Compound & Space group & Case & Method & Remark & Result \\
\hline
a-HfO2 (6.7 OH/nm²) & - & C atom (in CHO2; bonded to H and 2 O) of reacted HCOOH (split into CHO2 (on Hf) and H (on O)), coverage 0.84 per nm² & r²SCAN ΔSCF on r²SCAN+rVV10 geometries & not checked against measurements; one small patch, and a learned potential made the glass; other products may be lower & initial-state part of the C 1s shift (relative to C bonded to H and 2 O in gaseous HCOOH) -0.67 eV \\
dehydrated amorphous SiO2 with strained, exposed Si sites and 1.4 free OH/nm² & - & C atom (bonded to 3 H and C; C-C 1.48 Å) of intact adsorbed acetone, coverage 0.69 per nm² & r²SCAN ΔSCF on r²SCAN+rVV10 geometries & not checked against measurements; one small patch, and a learned potential made the glass; the surface is metastable, as it has a lower form; at best metastable, as a reacted form is lower & initial-state part of the C 1s shift (relative to C bonded to 3 H and C in gaseous acetone) 2.09 eV \\
pristine copper (111) substrate & - & C atom (in C3H7Cl2Si; bonded to 3 H and C) of reacted Si(nPr)Cl3 (split into C3H7Cl2Si (on Cu) and Cl (on Cu)), coverage 1.14 per nm² & r²SCAN ΔSCF on r²SCAN+rVV10 geometries & not checked against measurements; other products may be lower & initial-state part of the C 1s shift (relative to C bonded to 3 H and C in gaseous Si(nPr)Cl3, after adding the adsorbate-free surface's work function) 0.08 eV \\
β-Si3N4(0001) with 6.0 NH2 and 6.0 NH per nm² & - & C atom (bonded to 3 F and C; C-F 1.34 to 1.35 Å, C-C 1.53 Å) of intact adsorbed hexafluoroacetylacetone (enol), coverage 0.67 per nm² & r²SCAN ΔSCF on r²SCAN+rVV10 geometries & not checked against measurements; at best metastable, as a reacted form is lower & initial-state part of the C 1s shift (relative to C bonded to 3 F and C in gaseous Hhfac, 1.32, 1.34, 1.35 and 1.54 Å from its heavy neighbours) -2.24 eV \\
bare TiN(100) surface & - & C atom (bonded to 2 H, N and C; one of 2 alike) of intact adsorbed trimethyl(pyrrolidino)silane, coverage 0.86 per nm² & r²SCAN ΔSCF on r²SCAN+rVV10 geometries & not checked against measurements & initial-state part of the C 1s shift (relative to C bonded to 2 H, N and C in gaseous SiMe3(NC4H8), after adding the adsorbate-free surface's work function) 0.83 eV \\
pristine ruthenium (0001) substrate & - & C atom (in C8H10O2Ru; bonded to 3 C and Ru; one of 2 alike) of the adsorbed product of the step Ru(dmbd)(CO)3 → Ru(dmbd)(CO)2* + CO* (dmbd = 2,3-dimethylbutadiene), coverage 0.99 per nm² & r²SCAN ΔSCF on r²SCAN+rVV10 geometries & not checked against measurements; the product may have lower forms & initial-state part of the C 1s shift (relative to C bonded to 3 C and Ru in gaseous Ru(dmbd)(CO)3, after adding the adsorbate-free surface's work function) 0.54 eV \\
alpha-Al2O3 & - & defect pair of C substituting for O and H at an interstitial site, charge +3, atom: C with 1 H at 1.06 Å, 2 O at 1.47 to 1.51 Å and 2 Al at 2.14 to 2.25 Å, part of the defect & r²SCAN ΔSCF & such values missed their lab check & C 1s initial-state CLS vs. C_Al (q = +1) -2.97 eV \\
bare Si(100) p(2×2) surface with tilted dimers & - & C atom (bonded to 3 H and O) of intact adsorbed MeOH, coverage 0.85 per nm² & r²SCAN ΔSCF on r²SCAN+rVV10 geometries & not checked against measurements & initial-state part of the C 1s shift (relative to C bonded to 3 H and O in gaseous MeOH) 2.21 eV \\
bare cubic TaN(100), distorted & - & C atom (in C3H10NSi; bonded to 3 H and Si; one of 2 alike) of reacted SiMe3(NHSiMe3) (split into C3H10NSi (on Ta) and C3H9Si (on Ta)), coverage 0.65 per nm² & r²SCAN ΔSCF on r²SCAN+rVV10 geometries & not checked against measurements; the thin slab distorts; the surface is metastable, as it has a lower form; the slab is probably too thin, so it may be 0.4 eV off; other products may be lower & initial-state part of the C 1s shift (relative to C bonded to 3 H and Si in gaseous SiMe3(NHSiMe3), after adding the adsorbate-free surface's work function) 0.16 eV \\
pristine tungsten (110) substrate & - & C atom (in C8H8O2Ru; bonded to 2 H and 2 C; one of 2 alike) of reacted tricarbonyl(1,3-cyclohexadiene)ruthenium (split into C8H8O2Ru (on W) and CO (on W)), coverage 0.88 per nm² & r²SCAN ΔSCF on r²SCAN+rVV10 geometries & not checked against measurements; other products may be lower & initial-state part of the C 1s shift (relative to C bonded to 2 H and 2 C in gaseous Ru(chd)(CO)3, after adding the adsorbate-free surface's work function) 0.42 eV \\
clean Si-Co-Si trilayer-terminated CoSi2(111) & - & C atom (bonded to 3 H and C; one of 2 alike) of intact adsorbed HNEt2, coverage 0.91 per nm² & r²SCAN ΔSCF on r²SCAN+rVV10 geometries & not checked against measurements & initial-state part of the C 1s shift (relative to C bonded to 3 H and C in gaseous HNEt2, after adding the adsorbate-free surface's work function) 1.80 eV \\
bare non-crystalline InGaZnO4 & - & C atom (in C2H3O2; bonded to 2 O and C) of reacted acetic acid (split into C2H3O2 (on In and Zn) and H (on O)), coverage 0.86 per nm² & r²SCAN ΔSCF on r²SCAN+rVV10 geometries & not checked against measurements; one small patch, and a learned potential made the glass; other products may be lower & initial-state contribution to the C 1s core-level shift relative to C bonded to 2 O and C in gas-phase AcOH 1.47 eV \\
SiO2 on the polar faces of 4H-SiC (model 4) & - & C atom (bonded to 3 Si at 1.79 to 1.80 Å; 2.0 Å from the defect's centre; 3.1 Å into the 4H-SiC from the interface at the C face (000-1) of 4H-SiC) at a Si vacancy (charge -2; spin moment 2 μB; 3.9 Å into the 4H-SiC from the interface at the C face (000-1) of 4H-SiC) in a stack & PBEsol ΔSCF on HSE06 geometries & atoms' shifts narrowly missed their lab check; one small model of the interface & initial-state contribution to the C 1s core-level shift relative to the mean line position inside defect-free 4H-SiC -1.65 eV; core-hole relaxation contribution to the C 1s chemical shift vs. the defect-free 4H-SiC interior average -0.61 eV \\
monoclinic O2Zr & P21/c & defect pair of C substituting for O and C substituting for O, charge -2, on the O site with 4 Zr at 2.15 to 2.27 Å and the O site with 3 Zr at 2.05 to 2.16 Å, atom: C with 1 C at 1.52 Å and 4 Zr at 2.14 to 2.73 Å, part of the defect & r²SCAN ΔSCF & such values missed their lab check & initial-state contribution to the C 1s core-level shift relative to interstitial C in charge state +4 -8.95 eV \\
bare Al(111) & - & C atom (in C2H5Zn; bonded to 3 H and C) of reacted ZnEt2 (split into C2H5Zn (on Al) and C2H5 (on Al)), coverage 0.91 per nm² & r²SCAN ΔSCF on r²SCAN+rVV10 geometries & not checked against measurements; other products may be lower & initial-state part of the C 1s shift (relative to C bonded to 3 H and C in gaseous ZnEt2, after adding the adsorbate-free surface's work function) 0.04 eV \\
pristine cobalt (0001) substrate & - & C atom (in C6H15NSi; bonded to H, N and 2 C; one of 2 alike) of reacted SiH3(NiPr2) (split into C6H15NSi (on Co) and 2 × H (on Co)), coverage 1.19 per nm² & r²SCAN ΔSCF on r²SCAN+rVV10 geometries & not checked against measurements; other products may be lower & initial-state part of the C 1s shift (relative to C bonded to H, N and 2 C in gaseous SiH3(NiPr2), after adding the adsorbate-free surface's work function) 1.23 eV \\